Simulation summary

At the r2SCAN meta-GGA level, GaPtPd2 in P4/mmm, no. 123 shows an energy of formation of -0.45 eV per atom.
According to r2SCAN+U+rVV10, TiIn2Br2Cl4 in C2/m, no. 12 has an energy of formation of -1.31 eV per atom.
At the r2SCAN+rVV10 level, UTl3Se4 in P2/c, no. 13 shows an energy of formation of -0.86 eV per atom.
According to r2SCAN meta-GGA, IrCrZnO6 in P4_2nm, no. 102 has an energy of formation of -1.36 eV per atom.
According to r2SCAN+rVV10, HI in C2/c has an energy of formation of 0.01 eV per atom.
At the r2SCAN meta-GGA level, Ga2Mo3Ti3 in R32, no. 155 shows an energy of formation of -0.31 eV per atom.
According to r2SCAN meta-GGA, Nb3MnCa3N8 in R-3m, no. 166 has an energy of formation of -1.17 eV per atom.
At the r2SCAN meta-GGA level, NiCu3 in Fm-3m shows an energy of formation of 0.06 eV per atom.
At the r2SCAN meta-GGA level, Al11Ni6La5 in Cmmm, no. 65 shows an energy of formation of -0.56 eV per atom.
According to r2SCAN+rVV10, C16H11FO4 in P-1 has an energy of formation of -0.27 eV per atom.
According to r2SCAN meta-GGA, Fe2CrV6 in P-3m1, no. 164 has an energy of formation of -0.02 eV per atom.
At the r2SCAN+rVV10 level, Tl3O2H in C2/m, no. 12 shows an energy of formation of -0.72 eV per atom.
At the r2SCAN meta-GGA level, UBiPb2O8 in Cmmm, no. 65 shows an energy of formation of -1.78 eV per atom.
According to r2SCAN meta-GGA, ZnRuNb6 in Pm-3, no. 200 has an energy of formation of -0.17 eV per atom.
According to r2SCAN meta-GGA, GaRhSc2 in P4/mmm, no. 123 has an energy of formation of -0.83 eV per atom.
According to r2SCAN meta-GGA, Y2ZnRhO6 in P21/c has an energy of formation of -2.53 eV per atom.
At the r2SCAN meta-GGA level, Ga2AuLi3 in I4_1/amd, no. 141 shows an energy of formation of -0.49 eV per atom.
At the r2SCAN meta-GGA level, Au2CuPt in P4mm, no. 99 shows an energy of formation of -0.06 eV per atom.
At the r2SCAN meta-GGA level, CaPtIn3 in I4mm shows an energy of formation of -0.60 eV per atom.
At the r2SCAN+rVV10 level, RbCaPu2Cl8 in P2/m shows an energy of formation of -2.48 eV per atom.
At the r2SCAN meta-GGA level, Al3Ta5B in P6_3/mcm, no. 193 shows an energy of formation of -0.45 eV per atom.
At the r2SCAN meta-GGA level, SrRh2PdGa4 in R-3m shows an energy of formation of -0.63 eV per atom.
At the r2SCAN meta-GGA level, Sr2MgZn2Sn2P4O16 in P1, no. 1 shows an energy of formation of -2.39 eV per atom.
At the r2SCAN+rVV10 level, CaZn2Br6·6H2O in C2/m, no. 12 shows an energy of formation of -1.21 eV per atom.